When β-phase Ga2O3 (C2/m) at a doping level of 3.2×10²¹ cm⁻³ (Lu substituting for 8.33% of the Ga atoms) (neutral dopant in a periodic supercell, site coordinated by 6 O, undoped r2SCAN lattice parameters, without SOC) is calculated with TASK on r²SCAN geometries (remark: not checked against measurements), the scattering potential of the dopant for conduction electrons (product of cell volume and r.m.s. matrix element, wave vector change 0.87 Å⁻¹, 1.74 eV from the band edge) is 31 eV Å³.

When InGaZnO4 (R3m) with Ca on 6.25% of the Zn sites (7.7×10²⁰ cm⁻³) (crystal with Ga and Zn in separate layers, periodic array of neutral dopants, at the undoped r2SCAN lattice, no spin-orbit coupling) is calculated with TASK on r²SCAN geometries (remark: not checked against measurements), the scattering potential of the dopant for conduction electrons (product of cell volume and r.m.s. matrix element, wave vector change 0.60 Å⁻¹, 1.09 eV from the band edge) is 34 eV Å³.

We ran TASK on r²SCAN geometries on hexagonal ZnO (P63mc) with Sb substituting for 2.78% of the Zn atoms (1.2×10²¹ cm⁻³) (periodic doping, neutral charge state, lattice vectors held at pristine r2SCAN values, 3m symmetry at the dopant, SOC off) (remark: not checked against measurements; another form is close in energy, and other methods may prefer it) and found that its scattering potential of the dopant for conduction electrons (product of cell volume and r.m.s. matrix element, wave vector change 0.60 Å⁻¹, 1.05 eV from the band edge) is 100 eV Å³.

When R3m InGaZnO4 with 11.1% of the Zn atoms replaced by Al (1.4×10²¹ cm⁻³) (host crystal with unmixed Ga and Zn layers at its undoped r2SCAN lattice constants, regularly spaced neutral dopants, without spin-orbit effects) is calculated with LAK on r²SCAN geometries (remark: not checked against measurements), the scattering potential of the dopant for conduction electrons (product of cell volume and r.m.s. matrix element, wave vector change 0.73 Å⁻¹, 1.51 eV from the band edge) is 7 eV Å³.

We ran LAK on r²SCAN geometries on the F-43m InP host with silicon incorporated at 1.56% of the indium lattice positions (3.1×10²⁰ cm⁻³) (without spin-orbit coupling, r2SCAN+rVV10 cell size and shape kept as before doping, periodically spaced neutral dopants) (remark: not checked against measurements) and found that its scattering potential of the dopant for conduction electrons (product of cell volume and r.m.s. matrix element, wave vector change 0.93 Å⁻¹, 0.88 eV from the band edge) is 220 eV Å³.

When Cl-substituted beta-Ga2O3 (C2/m, O-site fraction 1.67%, dopant concentration 9.5×10²⁰ cm⁻³) (periodic array of neutral dopants, site beside 3 Ga (1 of them tetrahedral), at the undoped r2SCAN lattice, no spin-orbit coupling) is calculated with r²SCAN (remark: not checked against measurements), the scattering potential of the dopant for conduction electrons (product of cell volume and r.m.s. matrix element, wave vector change 0.67 Å⁻¹, 1.19 eV from the band edge) is 31 eV Å³.

When hexagonal GaN (P63mc) with Si substituting for 2.78% of the Ga atoms (1.2×10²¹ cm⁻³) (periodically doped with neutral impurities, r2SCAN cell parameters from before doping, excluding SOC) is calculated with TASK on r²SCAN geometries (remark: not checked against measurements), the scattering potential of the dopant for conduction electrons (product of cell volume and r.m.s. matrix element, wave vector change 0.61 Å⁻¹, 1.21 eV from the band edge) is 24 eV Å³.

When Al-doped GaAs (F-43m, 6.25% of Ga sites substituted, 1.4×10²¹ cm⁻³) (periodically doped with neutral impurities, r2SCAN cell parameters from before doping, excluding SOC) is calculated with r²SCAN (remark: not checked against measurements), the scattering potential of the dopant for conduction electrons (product of cell volume and r.m.s. matrix element, wave vector change 1.11 Å⁻¹, 0.41 eV from the band edge) is 37 eV Å³.

We ran HSE06 on r²SCAN geometries on the F-43m SiGe host with carbon incorporated at 3.12% of the germanium lattice positions (7.3×10²⁰ cm⁻³) (ordered alloy, neutral dopants in a periodic supercell, undoped r2SCAN lattice parameters, without SOC) (remark: not checked against measurements) and found that its scattering potential of the dopant for conduction electrons (product of cell volume and r.m.s. matrix element, wave vector change 0.57 Å⁻¹, 0.04 eV from the band edge) is 42 eV Å³.

When hexagonal GaN (P63mc) with Si substituting for 6.25% of the Ga atoms (2.7×10²¹ cm⁻³) (periodically doped with neutral impurities, r2SCAN cell parameters from before doping, excluding SOC) is calculated with LAK on r²SCAN geometries (remark: not checked against measurements), the scattering potential of the dopant for conduction electrons (product of cell volume and r.m.s. matrix element, wave vector change 0.61 Å⁻¹, 1.21 eV from the band edge) is 37 eV Å³.

When chlorine-doped SnO2 (space group P42/mnm) with 2.08% of the oxygen substituted (1.1×10²¹ dopant atoms/cm³) (neutral dopants in a periodic supercell, undoped r2SCAN lattice parameters, C2v site symmetry, without SOC) is calculated with TASK on r²SCAN geometries (remark: not checked against measurements; another form is close in energy, and other methods may prefer it), the scattering potential of the dopant for conduction electrons (product of cell volume and r.m.s. matrix element, wave vector change 0.65 Å⁻¹, 1.50 eV from the band edge) is 58 eV Å³.

We ran r²SCAN on SnO2 (P42/mnm) with F on 1.04% of the O sites (5.7×10²⁰ cm⁻³) (periodic array of neutral dopants, at the undoped r2SCAN lattice, no spin-orbit coupling) (remark: not checked against measurements) and found that its scattering potential of the dopant for conduction electrons (product of cell volume and r.m.s. matrix element, wave vector change 0.57 Å⁻¹, 1.07 eV from the band edge) is 71 eV Å³.

We ran LAK on r²SCAN geometries on the F-43m InP host with tellurium incorporated at 3.7% of the phosphorus lattice positions (7.3×10²⁰ cm⁻³) (without spin-orbit coupling, r2SCAN+rVV10 cell size and shape kept as before doping, periodically spaced neutral dopants) (remark: not checked against measurements) and found that its scattering potential of the dopant for conduction electrons (product of cell volume and r.m.s. matrix element, wave vector change 0.62 Å⁻¹, 0.83 eV from the band edge) is 32 eV Å³.

When InGaZnO4 (R3m) with Ge on 6.25% of the In sites (7.7×10²⁰ cm⁻³) (crystal with Ga and Zn in separate layers, periodic array of neutral dopants, at the undoped r2SCAN lattice, no spin-orbit coupling) is calculated with LAK on r²SCAN geometries (remark: not checked against measurements), the scattering potential of the dopant for conduction electrons (product of cell volume and r.m.s. matrix element, wave vector change 0.60 Å⁻¹, 1.09 eV from the band edge) is 37 eV Å³.

When S-doped InP (F-43m, 6.25% of P sites substituted, 1.2×10²¹ cm⁻³) (without spin-orbit coupling, r2SCAN+rVV10 cell size and shape kept as before doping, periodically spaced neutral dopants) is calculated with r²SCAN (remark: not checked against measurements), the scattering potential of the dopant for conduction electrons (product of cell volume and r.m.s. matrix element, wave vector change 1.07 Å⁻¹, 0.81 eV from the band edge) is 55 eV Å³.

When R3m InGaZnO4 with 11.1% of the In atoms replaced by W (1.4×10²¹ cm⁻³) (crystal with separate Ga and Zn layers, neutral dopants in a periodic supercell, undoped r2SCAN lattice parameters, Cs site symmetry, without SOC) is calculated with r²SCAN (remark: not checked against measurements; its carriers are neither clearly free nor bound), the scattering potential of the dopant for conduction electrons (product of cell volume and r.m.s. matrix element, wave vector change 0.73 Å⁻¹, 1.51 eV from the band edge) is 37 eV Å³.

We ran LAK on r²SCAN geometries on tetragonal SnO2 (P42/mnm) doped with 8.6×10²⁰ cm⁻³ Cl (1.56% of the O sites) (neutral dopants in a periodic supercell, undoped r2SCAN lattice parameters, C2v site symmetry, without SOC) (remark: not checked against measurements; another form is close in energy, and other methods may prefer it) and found that its scattering potential of the dopant for conduction electrons (product of cell volume and r.m.s. matrix element, wave vector change 0.66 Å⁻¹, 1.28 eV from the band edge) is 45 eV Å³.

When Al-substituted beta-Ga2O3 (C2/m, Ga-site fraction 2.5%, dopant concentration 9.5×10²⁰ cm⁻³) (periodic supercell, dopant charge state q = 0, site next to 6 O, undoped r2SCAN cell parameters, site point group m, SOC not included) is calculated with r²SCAN (remark: not checked against measurements; another form is close in energy, and other methods may prefer it), the scattering potential of the dopant for conduction electrons (product of cell volume and r.m.s. matrix element, wave vector change 0.67 Å⁻¹, 1.19 eV from the band edge) is 25 eV Å³.

When silicon (space group Fd-3m) substitutionally doped with tin to 7.7×10²⁰ atoms/cm³ (1.56 atomic percent) (periodically doped with neutral impurities, r2SCAN cell parameters from before doping, excluding SOC) is calculated with HSE06 on r²SCAN geometries (remark: not checked against measurements), the scattering potential of the dopant for conduction electrons (product of cell volume and r.m.s. matrix element, wave vector change 0.58 Å⁻¹, 0.04 eV from the band edge) is 7 eV Å³.

When β-phase Ga2O3 (C2/m) at a doping level of 1.6×10²¹ cm⁻³ (Mo substituting for 4.17% of the Ga atoms) (neutral dopant in a periodic supercell, site coordinated by 6 O, undoped r2SCAN lattice parameters, without SOC) is calculated with TASK on r²SCAN geometries (remark: not checked against measurements), the scattering potential of the dopant for conduction electrons (product of cell volume and r.m.s. matrix element, wave vector change 0.67 Å⁻¹, 1.21 eV from the band edge) is 50 eV Å³.

When ZnO:Ge (P6_3mc, N_Ge = 8.8×10²⁰ cm⁻³, substitutional on 2.08% of the Zn sublattice) (periodically doped with neutral impurities, r2SCAN cell parameters from before doping, excluding SOC) is calculated with HSE06 on r²SCAN geometries (remark: not checked against measurements), the scattering potential of the dopant for conduction electrons (product of cell volume and r.m.s. matrix element, wave vector change 0.60 Å⁻¹, 1.05 eV from the band edge) is 140 eV Å³.

When InGaZnO4 (R3m) with Ca on 25% of the Zn sites (3.1×10²¹ cm⁻³) (crystal with Ga and Zn in separate layers, periodic array of neutral dopants, at the undoped r2SCAN lattice, no spin-orbit coupling) is calculated with r²SCAN (remark: not checked against measurements), the scattering potential of the dopant for conduction electrons (product of cell volume and r.m.s. matrix element, wave vector change 1.12 Å⁻¹, 2.69 eV from the band edge) is 29 eV Å³.

When GaAs (F-43m) with S on 6.25% of the As sites (1.4×10²¹ cm⁻³) (periodic array of neutral dopants, at the undoped r2SCAN lattice, no spin-orbit coupling) is calculated with TASK on r²SCAN geometries (remark: not checked against measurements), the scattering potential of the dopant for conduction electrons (product of cell volume and r.m.s. matrix element, wave vector change 1.11 Å⁻¹, 0.41 eV from the band edge) is 48 eV Å³.

We ran LAK on r²SCAN geometries on Si3Ge (P-4m2) with Sb on 3.12% of the Ge sites (3.8×10²⁰ cm⁻³) (ordered alloy, periodic array of neutral dopants, at the undoped r2SCAN lattice, no spin-orbit coupling) (remark: not checked against measurements) and found that its scattering potential of the dopant for conduction electrons (product of cell volume and r.m.s. matrix element, wave vector change 0.57 Å⁻¹, 0.21 eV from the band edge) is 4 eV Å³.